Simulation summary

Compound	Space group	Theory	Remark	Elastic constant C<sub>44</sub> [GPa]	Poisson's ratio (Voigt–Reuss–Hill average)	Aggregate compressional wave velocity V<sub>P</sub> [km/s]	Speed of sound (shear waves, polycrystal) [km/s]	θ<sub>D</sub>^el [K]
tetragonal ordered Sr<sub>2</sub>Zn<sub>0.5</sub>Cd<sub>0.5</sub>Ge<sub>2</sub>OS<sub>6</sub>	P-4	MACE-MPA-0 (machine-learned potential)	-	16.48	0.285	4.366	2.392	273.6
trigonal VMoSiC<sub>3</sub>	P3m1	PET-MAD-S 1.6 (machine-learned potential)	-	62.99	0.318	8.054	4.159	613.8
Rh5Pt	P-62m	PET-OMat-S (machine-learned potential)	-	47.32	0.359	5.109	2.397	330.5
rhombohedral Cu<sub>6</sub>S<sub>5</sub>Se	R3m	PET-OMAD-S (machine-learned potential)	-	15.56	0.413	4.751	1.831	239.1
tetragonal VMnAl<sub>2</sub>	P4/mmm	HSE	doubtful	103.5	0.225	6.777	4.038	546.2
tetragonal AgCa<sub>2</sub>GaTe<sub>4</sub>	I-42m	MACE-MPA-0 (machine-learned potential)	-	5.73	0.409	3.034	1.191	118.9
tetragonal PbB<sub>2</sub>Te<sub>4</sub>	I422	MACE-MPA-0 (machine-learned potential)	-	16.07	0.267	2.986	1.685	182.2
cubic WRu<sub>2</sub>Zn	Fm-3m	GGA-PBEsol	-	138.7	0.315	5.739	2.985	414.0